First-principles data

Q: What does vdW-DF-cx give for orthorhombic Ag3Au2La4Zn3 (Fmm2) (remark: doubtful: it includes the strain energy of another functional's geometry)?
A: The formation energy referenced to the Pmm2 phases of La2AuAg3 and La2AuZn3 is -15.38 meV atom⁻¹.